{"formula": "NaTiNCl", "sg": "R3m", "xc": "revPBE", "E_form [eV per atom]": -1.30}
{"formula": "Fe3Ta", "sg": "Fm-3m", "xc": "WC", "bulk modulus B [GPa]": 232}
{"formula": "BiSr2AsO6", "sg": "I4/m", "case": "-4.5% (001) biaxial strain", "xc": "PBE", "E_strain [meV/atom]": 44.17, "mean in-plane stress (negative in compression) [GPa]": -11.59}
{"formula": "InScY2N4", "sg": "P2/m", "case": "-1.6% (001) biaxial strain", "xc": "PBEsol", "V/N [A^3/atom]": 12.8}
{"formula": "HgK", "sg": "P-1", "case": "+1.5% (001) biaxial strain", "xc": "MACE-MPA-0 (machine-learned potential)", "E_strain [meV/atom]": 0.799, "mean in-plane stress (negative in compression) [GPa]": 0.209}
{"formula": "Ti2HfN3", "sg": "P-3m1", "xc": "PBEsol", "(ρλ)_c [10⁻¹⁶ Ω m²]": 8.448}
{"formula": "NaH", "sg": "Fm-3m", "xc": "HSE06", "computed Eg [eV]": 4.87}
{"formula": "MnOTe", "sg": "Imm2", "case": "+1% (001) biaxial strain", "xc": "PBEsol", "d_max from Te to its first coordination shell [Å]": 2.683, "lattice strain perpendicular to the (001) planes [%]": -1.016}